A neutral Pd-on-Ag antisite in V2PdAgS4 (space group P-3m1) (32-atom cell, from the pure elements) was studied in DFT (r2SCAN), where its formation energy equals -0.23 eV. Within hybrid DFT (HSE06), a Lu_{Ta} center in fergusonite gadolinium tantalate (space group #15) (sublattice concentration 1/4) is found to have a substitution energy of 4.44 eV. Within LAK, an I_{i}⁰ center in Ac1 Hg1 I1 O6 (space group #149) (27-atom supercell) is found to have a net spin moment of the cell of 1 μB and a largest spin moment on one atom of 0.479 μB. A H_{i}⁰ center in F6 Ta1 Tl1 (space group #148) (32 atoms per supercell, pure elements as reference) was studied in DFT (PBEsol), where its formation energy equals 2.16 eV. Within MS-PBEl, ordered MgIn0.8Al0.2 (space group #123) is found to have a density of states within about 0.2 eV of the Fermi level of 0.363 states/eV per atom. Within SevenNet-0 (machine-learned potential), a F_{O} center (6-fold site) in antiferrodistortive strontium titanate (sublattice concentration 1/24) is found to have a substitution energy of -0.60 eV. the Ir1 O1 Y3 (100) surface (space group #63) (film thickness 7.3 Å) was studied in DFT (r2SCAN), where its mean distance to the nearest neighbour equals 2.405 Å, its distance between the film's outermost nuclei equals 5.625 Å and its shortest distance between two atoms equals 2.264 Å. An atomically thin sheet of Ga1 In1 Se3 (space group #12) (1 ML) was studied in PBEsol+D3(BJ), where its ionization potential equals 6.20 eV. A Vac_{Ga}⁰ center in Ga1 Ge7 Ti4 (space group #5) (48 atoms per supercell, pure elements as reference) was studied in hybrid DFT (HSE06) (remark: doubtful: it includes the strain energy of another functional's geometry), where its formation energy equals 1.45 eV. Within hybrid DFT (HSE06), the Pd3 Rh1 Sc4 (110) surface (space group #123) (film thickness 4.5 Å) is found to have a density of states within about 0.2 eV of the Fermi level of 0.582 states/eV per atom. the Co5 Fe1 (101) surface (space group #123) (film thickness 14.3 Å) was studied in DFT (PBEsol), where its net magnetic moment equals 1.79 μB per atom. Cd1 K2 S4 Sn1 (space group #82) was studied in DFT (PBEsol) (remark: doubtful: the cell is unstable against strain in DFT), where its elastic constant C11 equals 58.11 GPa, its elastic constant C12 equals 21.67 GPa, its elastic constant C13 equals 19.27 GPa, its elastic constant C33 equals 19.34 GPa and its elastic constant C44 equals 9.94 GPa.